With DD-r2SCANH, we obtain for pyroxene-type BiGaO3 (+2.4% uniaxial strain along [001], other dimensions held) a calculated electronic band gap of 3.87 eV. Calculations on magnesium selenide (MgSe2) (space group R-3m, No. 166) (+1.2% biaxial strain in the (0001) plane) with HSE06 yield a calculated electronic band gap of 0.87 eV.